According to BEEF-vdW, a neutral missing germanium atom (v(Ge)) in FeGeNi6 (space group P4/mmm) (32-site supercell) has a density of states within about 0.4 eV of the Fermi level of 0.851 states/eV per atom, a spin polarisation near the Fermi level of -42.59 %, a net spin moment of the cell of 22.71 μB and a largest spin moment on one atom of 2.903 μB. At the PBEsol level, Ni2SnYb (space group Pm-3m) (remark: doubtful: the average over energy may be far from the value at the Fermi level itself, and can even change the other way) shows a density of states within about 0.4 eV of the Fermi level of 3.555 states/eV per atom. According to r2SCAN+rVV10, RhScTi (space group P4/nmm) has a density of states within about 0.4 eV of the Fermi level of 0.851 states/eV per atom. According to r2SCAN+rVV10, a neutral Ti-on-Al antisite in Ti6Al2N (space group P-3m1) (27-atom cell) has a density of states within about 0.4 eV of the Fermi level of 0.896 states/eV per atom. According to PBEsol, a manganese-for-chromium substitution (Mn(Cr)) in Al5Cr (space group C2/c) (1 out of 6) has a density of states within about 0.4 eV of the Fermi level of 0.386 states/eV per atom and a spin polarisation near the Fermi level of 1.01 %. According to r2SCAN, a neutral zirconium interstitial (Zr(i)) in In5IrZr (space group P4/mmm) (28-site supercell) has a density of states within about 0.4 eV of the Fermi level of 0.424 states/eV per atom. According to PBEsol, a neutral Ta vacancy in TaW2Mo (space group Fm-3m) (32-atom cell) has a density of states within about 0.4 eV of the Fermi level of 0.587 states/eV per atom. According to r2SCAN, a sodium-for-calcium substitution (Na(Ca)) in AlCa4Sn3 (space group C2/c) (1 out of 16) (remark: doubtful) has a density of states within about 0.4 eV of the Fermi level of 0.223 states/eV per atom.